Calculated properties

r2SCAN+rVV10 run on H-covered Si(110) with one adatom bound to each topmost Si, etch step (*Si)SiF3 + HF(g) + NH3(g) → *SiH + NH3(g) + SiF4(g) (HF breaking the last Si-Si back bond, with NH3 as the proton's relay; once the site has reacted with 2 HF), periodic slab with a lateral area of 1.25 nm² (remark: its k-points omit Γ, so the gap may be too wide; may include the relief of strain in an etched pit) finished: highest occupied level of the slab (after the step, with any gaseous product gone, relative to vacuum) = -5.35 eV, lowest unoccupied level of the slab (after the step, with any gaseous product gone, relative to vacuum) = -3.23 eV
optB88-vdW//rev-vdW-DF2 run on reaction Ru(EtCp)2* + O* → Ru(EtCp)* + cyclo[C(CH2CH3)(O)CHCHCHCH]* on Ru(0001) (remark: the same calculation in rev-vdW-DF2 missed its lab check; the path may rise further; only an estimate, as no saddle converged) finished: activation barrier from the separately adsorbed reactants = 1.21 eV
r2SCAN+rVV10 run on m-ZrO2(001) surface hydroxylated with 7.5 bridge-bonded OH per nm², reaction O-H* + Hf(NMe2)4 → O-Hf(NMe2)3* + HNMe2 (first ligand exchange), 1.07 nm² slab cell (remark: not checked against measurements) finished: reaction energy (from the separated reactants to the separated products) = -2.31 eV, reaction energy (from the separated reactants to the separated products, at the best site found) = -2.83 eV, reaction energy (from the separated reactants to the adsorbed products, before desorption) = -2.90 eV, desorption energy of the gaseous product = 0.59 eV
r2SCAN with HSE06 band edges run on ZnInGaO4 (R3m), Co on Ga's site, in the growth that favours it most, with chemical potentials relative to the elements of -2 eV for Co and -3.76 eV for Ga (remark: not converged with the cell's size; not checked against measurements) finished: formation energy with Fermi level at valence band top (charge +2) = -0.78 eV
LAK on r2SCAN geometries run on amorphous indium gallium zinc oxide with an atomic ratio of In:Ga:Zn = 2:1:1, O atom (bonded to 1 In, 1 Ga and 1 Zn; 2.51 Å from the defect) at interstitial H (charge -1; as a hydroxyl; nearest metals Zn at 2.3 Å, In at 2.6 Å, In at 2.7 Å, In at 3.0 Å and In at 3.0 Å) (remark: such values missed their lab check; a learned potential made the glass; it may ionize in a larger cell; metals trap two of the electrons, and in HSE06 such forms are almost never as stable as charge +1) finished: quadrupole coupling C_Q of ¹⁷O = 4.33 MHz
binary-encounter-Bethe (BEB) theory on Hartree-Fock orbitals with an ωB97M-V threshold run on gaseous GaMe(AsH3), name: (arsine)(methyl)gallium (remark: not checked against measurements) finished: peak total electron-impact ionization cross section = 12.0 Å², electron energy at the peak of the ionization cross section = 62 eV
HSE06 (partly with r2SCAN force constants) + T-matrix and Boltzmann transport run on 4H-SiC (P63mc), Mg on C's site, 4H polytype, quasi-cubic (k) C site, neutral, Mg relaxed off the site, like an interstitial beside a vacancy, 1e20 defects/cm³, averaged over directions (remark: the same calculation in r2SCAN missed its lab check; from a small supercell, whose images affect the defect strongly) finished: lattice thermal conductivity at 200 K = 281 W/(m K), lattice thermal conductivity at 400 K = 124 W/(m K), lattice thermal conductivity at 600 K = 85.8 W/(m K)
r2SCAN+rVV10 run on hydroxylated (-111) surface of monoclinic HfO2 with 2.3 terminal OH/nm² and 2.3 bridging OH/nm², gain peak (mostly the O-H stretch of hydrogen-bonded OH bonded to two Hf; the higher in wavenumber of 2 such) in the infrared difference spectrum (after less before, reacting groups only, field normal to the surface, 20 cm-1 line width) of the step O-H* + MoO2Cl2 → O-MoO2Cl* + HCl, lateral cell size 1.3 nm² (remark: not checked against measurements; the product may have lower forms) finished: infrared intensity gained (per cell, as that of one line of the same height) = 24 km/mol
ωB97M-V//ωB97X-D3(BJ) run on gas-phase dissociation GeH(vinyl)⁻ → GeH + C2H3⁻ (remark: not checked against measurements) finished: dissociation energy at 0 K = 3.37 eV
rev-vdW-DF2 run on the reaction SiH3Cl* → SiH3* + Cl* on Si-terminated CoSi2(111) (remark: this method missed its lab check) finished: activation barrier from the adsorbed reactant = 0.76 eV, energy of the transition state relative to the gas-phase reactant = 0.46 eV
scalar-relativistic r2SCAN run on isolated neutral O–Mn diatomic system, lowest state found, E(AB) − E(A) − E(B) (remark: not checked against measurements) finished: interaction energy (0.9 Å apart) = 35.19 eV, interaction energy (1 Å apart) = 19.33 eV, interaction energy (1.1 Å apart) = 9.482 eV, interaction energy (1.2 Å apart) = 2.906 eV, interaction energy (1.3 Å apart) = -1.227 eV, interaction energy (1.4 Å apart) = -3.495 eV
scalar-relativistic CCSD(T) run on an isolated pair of neutral Al and Tl atoms, lowest electronic state found, classical scattering by the repulsive part of the potential, by centre-of-mass energy (remark: not checked against measurements) finished: momentum-transfer cross section (at 100 eV) = 4.16 Å², momentum-transfer cross section (at 300 eV) = 2.56 Å²
r2SCAN+rVV10 run on a free-standing (001) film of 8 cation layers cut from θ (C2/m) Al2O3, indexed on a 11.8 × 2.9 × 5.6 Å cell, bare (remark: this method missed its lab check) finished: change from the bulk in the spacing between cation layers 1 and 2 (counted from the surface, mean of both faces) = 1.0 %, change from the bulk in the spacing between cation layers 2 and 3 (counted from the surface, mean of both faces) = 1.9 %, change from the bulk in the spacing between cation layers 3 and 4 (counted from the surface, mean of both faces) = -0.1 %, change from the bulk in the spacing between cation layers 4 and 5 (counted from the surface, mean of both faces) = 0.0 %
r2SCAN+rVV10 run on low-cristobalite SiO2(101) carrying 4.9 single silanol (≡Si–OH) sites per nm², etch step (*O)3Si(CF3) + HCl(g) → (*O)2SiCl(CF3) + *OH (HCl breaking the Si-O back bond), periodic slab with a lateral area of 1.63 nm² finished: highest occupied level of the slab (before the step, relative to vacuum) = -8.40 eV, lowest unoccupied level of the slab (before the step, relative to vacuum) = -1.65 eV, change in the cell's outward dipole (at the transition state, from the surface before the step) = -0.18 e Å
PBE0-D3(BJ)//ωB97X-D3(BJ) run on gas-phase ion-pair formation e⁻ + BuPO3H2 → CH3CH2CH2CH2P(O)OH⁺ + OH⁻ + e⁻, parent molecule: butylphosphonic acid (remark: not checked against measurements) finished: thermochemical threshold energy at 0 K = 10.42 eV
HSE06 (partly with r2SCAN force constants) + T-matrix and Boltzmann transport run on AlN (aluminum nitride), substitutional Cl on the N site (ClN), defect charge +2, conc. 1E20 cm-3, w/o free-carrier scattering, directional avg. (remark: the same calculation in r2SCAN missed its lab check on dopants that give free carriers; the defect's scattering is probably a little low) finished: reduction of the lattice thermal conductivity at 300 K = 51 %, added thermal resistivity at 300 K = 3.0 m K/kW